{"formula": "F–Si(100)(2×1) with one Si–F bond per dimer atom", "case": "N atom (bonded to 2 C and Si, and to Si of the surface) of intact adsorbed SiMe3(NMe2), coverage 0.85 per nm²", "xc": "HSE06 ΔSCF on r2SCAN+rVV10 geometries", "remark": "its lab check passed, but had no case like this", "nitrogen 1s ionisation energy referred to the adsorbate-free surface's vacuum level after calibration against a single measured line [eV]": 406.29}
{"formula": "AlN(0001), with NH2 on three in four of the top Al atoms and NH3 on the rest", "case": "surface N atom (bonded to 2 H and Al, and to Zr of the adsorbate; accepting an H bond from N, donating an H bond to Cl, donating an H bond to N; level with the adsorbate-free surface's top heavy atom; one of 3 alike) beside intact adsorbed ZrCl4, coverage 1.00 per nm²", "xc": "HSE06 ΔSCF on r2SCAN+rVV10 geometries", "remark": "its lab check passed, but had no case like this; the slab has an unscreened polarization field; the slab's own field lowers the top's lines by roughly 0.55 eV against the substrate's", "nitrogen 1s ionisation energy referred to the adsorbate-free surface's vacuum level after calibration against a single measured line [eV]": 401.54, "EB(N 1s) − EB(substrate N 1s) [eV]": 0.79}